First-principles data

Mg2Sc2MoWO8 (C2/m), -0.75% uniaxial strain along [010]
functional: r2SCAN
remark: not the ground state
volume: 11.6 Å³ per atom